GGA-PBEsol predicts that LiBSe2 in I-42d (-1.5% uniaxial strain parallel to [001]) has a volume of 17.4 Å³ per atom.

PBEsol+D3 gives K2GeI6 in I4/m a volume of 36.4 Å³ per atom.

OFR2 predicts that Zr3B2 in P4/mbm has a volume of 15.0 Å³ per atom.

GGA-PBEsol gives Cu2HgSiTe3S in Pc a volume of 25.1 Å³ per atom.